Computed values

At the ωB97M-V//ωB97X-D3(BJ) level, the gas-phase dissociation SnH3(hmds)⁺ → SnH2(hmds)⁺ + H (hmds: bis(trimethylsilyl)amido) (remark: not checked against measurements) shows an E_diss at 0 K of 1.67 eV. At the r2SCAN meta-GGA level, B interstitial at the Si-core 30° basal Shockley partial dislocation in silicon carbide (#186) (4H polytype, Burgers vector 1/3⟨1-100⟩, line along ⟨11-20⟩, glide plane (0001), core structure: glide set, with its core atoms paired along the line, one defect per 12.3 Å of line) (remark: not checked against measurements) shows a Fermi level above the bulk VBM at which the defect at the core changes between charge states +1 and 0 of 1.97 eV, a Fermi level above the bulk VBM at which the defect at the core changes between charge states 0 and -1 of 2.06 eV, a charge transition level ε(+3/+2) in the bulk, relative to the VBM of 0.56 eV, a charge transition level ε(+2/+1) in the bulk, relative to the VBM of 1.12 eV and a charge transition level ε(+1/-1) in the bulk, relative to the VBM of 2.16 eV. At the r²SCAN+rVV10 level, a polar o-phase (Pca21) Hf0.5Zr0.5O2 (111) layer between two grounded Pt (111) contacts (6 cation planes thick, ordered alloy, fcc Pt strained to fit the film, abrupt single-domain model, polarization counted from cubic fluorite, polarized from bottom to top, with one O vacancy just under cation plane 2 from the bottom (by its place in the cubic fluorite), on a site that is fourfold in the bulk, one per 45 Å², neutral cell, planes counted from the interface that the polarization points away from) (remark: not checked against measurements; an electrode reconstructed) shows a change in band position relative to the Fermi level in cation plane 1 on introducing the defect of -0.28 eV, a change in band position relative to the Fermi level in cation plane 2 on introducing the defect of -0.17 eV, a change in band position relative to the Fermi level in cation plane 3 on introducing the defect of -0.14 eV, a change in band position relative to the Fermi level in cation plane 4 on introducing the defect of 0.06 eV, a change in band position relative to the Fermi level in cation plane 5 on introducing the defect of 0.04 eV and a change in band position relative to the Fermi level in cation plane 6 on introducing the defect of -0.02 eV. According to RPBE//rev-vdW-DF2, the reaction NiCp(NO)(g) + 5/2 N2H4(g) → Ni(s) + 5 HCN(g) + 5 H2(g) + NO(g) (remark: this method missed its lab check, putting depositions too far uphill) has an electronic energy of reaction of 5.47 eV, a reaction free energy at 200 °C with each gas at 1 bar of -1.10 eV, a reaction free energy at 300 °C with each gas at 1 bar of -2.17 eV and a reaction free energy at 400 °C with each gas at 1 bar of -3.25 eV. At the PBEsol on rescaled r²SCAN geometries level, a freestanding 1.78 nm (0001) film of rhenium (#194) (number of atomic layers: 8, T: 300 K, transport axis: [11-20]) (remark: not checked against measurements) shows a conductance per unit width in the ballistic limit of 23.8 G₀/nm, a ballistic conductance per unit area of 1.04 ×10¹⁵ S/m², a ballistic conductance per unit area relative to bulk of 0.897 and a fraction of bulk conductivity at the same constant scattering time of 0.988. According to HSE06 hybrid DFT, N_{O}–N_{O} in θ-alumina (#12) (charge -1, spin 1/2, on the O site with 3 Al at a mean 1.79 Å and the O site with 3 Al at a mean 1.79 Å, about C2h symmetry, nucleus: Al with 1 N at 1.85 Å and 5 O at 1.90 to 2.05 Å, 1.85 Å from the atom with the most spin, mean of 2 alike) (remark: this charge is never the stable one; the isotropic part lacks core polarization) has a smallest-magnitude principal value of the ²⁷Al hyperfine tensor of -19.3 MHz, an intermediate-magnitude principal value of the ²⁷Al hyperfine tensor of -19.5 MHz and a ²⁷Al principal hyperfine constant Aii (largest in magnitude) of -21.4 MHz. At the DD-RSH-CAM level, Si_{Bi} in BiSbTe3 (#10) (alloy with ordered site occupancies) (remark: this method missed its lab check) shows a highest stable charge state of 0.00 e and a minimum stable charge state of -1 e. At the transition-state theory on r²SCAN+rVV10 level, the etch step *GaCl + HCl(g) → *GaCl-Cl + H (on 1 As), where Cl is shared with In (HCl splitting its H-Cl bond; once the site has reacted with 1 HCl) on clean In0.5Ga0.5As(110) surface (1.46 nm² slab model) (remark: not checked against measurements; a barrierless path may exist; the alloy is an ordered stand-in; the molecule first splits at other atoms) shows a log10 of the rate constant in per second for surmounting the barrier from an intermediate at 25 °C of 3.9, a log10 of the rate constant in per second for surmounting the barrier from an intermediate at 250 °C of 7.7 and a log10 of the rate constant in per second for surmounting the barrier from an intermediate at 600 °C of 9.7. At the PBEsol on rescaled r²SCAN geometries level, an excess sulfur atom in a-TiN (in one cell, at the highest saddle of the easiest endless path, with nearby atoms Ti 2.22, Ti 2.25, Ti 2.32, Ti 2.39, Ti 2.47 Å away, without zero-point energy) (remark: not checked against measurements; a site's energy may be too low, if the glass itself settled; a most stable site has a host atom moved to another place, and a lower one may have been missed; an unconverged hop may be higher; for H in metallic glasses such barriers are mostly above the measured ones; a learned potential made the glass) shows an activation energy for diffusion of 4.71 eV. According to r²SCAN ΔSCF, an In atom (neighbours O at 2.09, 2.13, 2.15, 2.19 and 2.22 Å; H at 1.83 Å; nearest metal Zn at 2.85 Å; 1.83 Å from the defect) at interstitial H (charge -1; as H on metal; nearest metals In at 1.8 Å, In at 1.9 Å, Zn at 2.7 Å, Zn at 3.0 Å and In at 3.2 Å) in non-crystalline In–Ga–Zn oxide with [In]:[Ga]:[Zn] = 2:1:1 (remark: not checked against measurements; a learned potential made the glass; usually not the lowest form at this charge; without the cell's charged background, about 0.2 eV higher per unit of positive charge) has an EB(In 3d) − ⟨EB(In 3d, defect-free film)⟩ of -0.55 eV. According to LAK on r²SCAN geometries, an In atom (bonded to 5 O at 2.10 to 2.22 Å) in non-crystalline In–Ga–Zn oxide with [In]:[Ga]:[Zn] = 2:3:1 (defect-free, melt-quenched sample 7) (remark: such values missed their lab check, which had only other elements; a learned potential made the glass) has a ¹¹⁵In quadrupole coupling C_Q (eQV_zz/h) of 186 MHz. At the r²SCAN+rVV10 level, the band of the O-H stretch of weakly hydrogen-bonded OH bonded to Si (the higher in wavenumber of 2 such; 2 modes per cell) at the reacting site before the step O-HfCl3* + O → O-HfOCl2* + Cl (earlier: HfCl4 binds at O-H and loses Cl as HCl) on α-cristobalite SiO2(101) slab bearing 4.9 single silanols (≡Si-OH) per square nanometer of surface (A_cell = 1.6 nm²) shows an average length of the stretching bonds of 0.963 Å, a Cartesian interatomic force constant along the bond of 49.1 eV/Å² and a hydrogen-bonding distance H···Cl/O of 2.54 Å. According to harmonic transition-state theory on RPBE//rev-vdW-DF2, the reaction HI* + O* → OH* + I* on Al-terminated NiAl(100) (remark: probably too high; no saddle, as the path falls straight to the products) has a log10(k_rev/s⁻¹) at 300 °C, per site at unit coverages of -1.2. At the r²SCAN on r²SCAN+rVV10 geometries level, the reaction B-N + HBr → B-Br + H-N of one molecule with one B-N bond in a-SiBCN containing 8 at.% H (Si28B24N54C8H10 cell) (mean value for 3 representative bonds) (remark: the same calculation in r2SCAN+rVV10 missed its lab check on reaction energies; the glass is a bond-switching model; this glass's gap and easiest reactions may be those of defects; many such bonds gave no path; at some sites the attacked bond doesn't fully break) shows a net reaction energy E_rxn (reference: molecule in vacuum and empty glass matrix, negative values favorable) of 0.70 eV. At the r2SCAN meta-GGA level, an O atom (bonded to 4 Ga; to 3 Ga without the defect; 2.78 Å from the defect) at an O vacancy (charge +2; the missing O was bonded to 3 Ga; nearest metals Ga at 1.9 Å, Ga at 2.2 Å, Ga at 2.9 Å, Ga at 3.0 Å and Ga at 3.2 Å) in Ga2O3 in the amorphous phase (remark: not checked against measurements; a learned potential made the glass; includes a lasting rearrangement of the glass; without the cell's charged background, about 0.2 eV higher per unit of positive charge; with the core hole its sign may differ) shows a ΔEB(O 1s, initial state) with respect to the pristine-film O average of 0.49 eV and a ΔEB(O 1s, initial state) with respect to the same site in the defect-free cell of 0.20 eV. According to r2SCAN meta-GGA, an O atom (bonded to 1 In and 2 Ga; 2.81 Å from the defect) at interstitial H (charge +1; as a hydroxyl; nearest metals Ga at 2.3 Å, In at 2.7 Å, Ga at 3.1 Å, In at 3.3 Å and Ga at 3.3 Å) in amorphous In-Ga-O with In:Ga = 1:2 (remark: not checked against measurements; a learned potential made the glass; without the cell's charged background, about 0.2 eV higher per unit of positive charge; with the core hole its sign may differ) has a ΔEB(O 1s, initial state) with respect to the pristine-film O average of -0.01 eV and a ΔEB(O 1s, initial state) with respect to the same site in the defect-free cell of 0.11 eV.